{"compound": "orthorhombic BeSiN2", "space_group": "Pna21", "system": "(010) surface", "method": "r2SCAN", "depth of the conduction band minimum below the vacuum level in semilocal DFT [eV]": 1.24, "ionization potential (semilocal DFT) [eV]": 7.05}
{"compound": "Ag2SnCl6", "space_group": "R-3, no. 148", "method": "DD-RSH-CAM with spin-orbit coupling", "calculated smallest vertical gap relative to the band gap Eg, both from DD-RSH-CAM [eV]": 0.06}